Computed values

| formula | space group | system | functional | remark | result |
|---|---|---|---|---|---|
| hexagonal AgIn₃(112̄0) slab | P6̄m2, no. 187 | 9.7 Å film | PBEsol | doubtful: the cells may differ in a second way, such as a distortion that only some of them made, so their differences needn't come from the stated change | work function Φ 3.9 eV |
| Hf2CoNi | P4/mmm | Ti substituting for Hf, 1 in 16 | HSE06 | doubtful: the cells may differ in a second way, such as a distortion that only some of them made, so their differences needn't come from the stated change | DOS near EF (about ±0.4 eV) 0.588 states/eV per atom |
| monoclinic W₃MoS₅Te₃ | Pm, no. 6 | - | HSE06 | - | theoretical widest DOS gap near the Fermi level EF 0.276 eV; theoretical highest occupied to lowest unoccupied eigenvalue gap 0.276 eV |
| tetragonal NbV₃Cr₂Co₂ | I4mm, no. 107 | - | PBEsol | - | bulk modulus B0 224 GPa |
| BaScAuS3 | P21/m | neutral S vacancy (next to 1 Au and 2 Sc), 48-atom cell, from the pure elements | r2SCAN | - | defect formation energy 1.4 eV |
| trigonal ScCo₂ZnGe₂ | P3̄m1, no. 164 | cadmium substituting for zinc, 1 in 6 | HSE06 | - | DOS near EF (about ±0.4 eV) 0.434 states/eV per atom |
| V₃C | - | slab model of the (100) surface, about 8 Å thick, with W for the outermost V | HSE06 | - | work function Φ 4.8 eV |
| CdZn4Se2Te3 | Cm | - | vdW-DF2 | - | me* 0.06 m_0 |
| Pb3SnS4 | P21/m | Li substituting for Pb (site 2 of 3), 1 in 12 | PET-OMAD-S (machine-learned potential) | - | substitution energy E_sub -1.0 eV |
| orthorhombic Cs₂GeAs₂ | Ibam, no. 72 | sulfur substituting for arsenic, 1 in 12 | HSE06 | - | substitution energy E_sub -0.4 eV |
| tetragonal TiTaRu₆ | P4/mmm, no. 123 | nickel substituting for ruthenium (next to 8 Ru and 4 Ti), 1 in 24 | PBEsol | - | DOS near EF (about ±0.4 eV) 1.129 states/eV per atom |
| orthorhombic Zr₄N(1 1 0) slab | Cmce, no. 64 | 5.6 Å film | LDA | - | work function Φ 3.0 eV |
| half-Heusler ZrRuSb | - | lead substituting for antimony, 25% Pb | MGGAC | - | DOS near EF (about ±0.4 eV) 1.109 states/eV per atom |
| Ga2In4AsSb5 | Pmm2 | - | r2SCAN | - | atomic volume 32 Å^3/atom |
| tetragonal ScAl₂Si | I4̄m2, no. 119 | - | r2SCAN | - | ΔEf -0.4 eV atom⁻¹ |
| LaPt2PdSi2 | P-3m1 | - | PBEsol | - | lowest optical-branch frequency at the BZ center (negative for an imaginary mode) 90.68 cm⁻¹ |